{"formula": "SiGeCl₄", "sg": "Pmn2₁", "case": "+2% (100) biaxial strain", "xc": "r2SCAN+D3(BJ)", "remark": "without LO-TO splitting", "highest zone-center phonon frequency [cm-1]": 608}